First-principles data

La3Cu2BiO8 (P4mm), Fe substituting for Cu (site 1 of 2), 1 in 4 by HSE06 -> largest spin moment on one atom 3.119 μB
As4BeSn2Zn (#121), neutral zinc-site vacancy (VZn), 32-atom supercell, referenced to the pure elements by PBEsol -> formation energy 2.3 eV
Ba4P2O (Cmce), (110) surface, 13.0 Å film by PET-MAD-S 1.6 (machine-learned potential) -> surface energy 0.6 J/m2
AgGa2Sc2 (#127) by HSE06 (remark: doubtful: it includes the strain energy of another functional's geometry) -> formation energy -0.6 eV/atom